crystal & case & theory & remark & lowest-formation-energy charge state with the Fermi level at the valence band edge of 4H-SiC [e] & stable charge state for E$_F$ at the 4H-SiC conduction band minimum [e] \\
\hline
C on Si's site near the interface of SiO2 on 4H-SiC(1-100) & 1.3 Å into the 4H-SiC from interface 2, at a site bonded to 3 C + 1 O & HISS & one site in one model; shallow levels aren't counted & 1 & 0.00 \\